DFT results

tetragonal Co$_{2}$Ni intermetallic (I4/mmm, #139)
functional: DFT (PBEsol)
magnetic moment: 1.29 Bohr magnetons per atom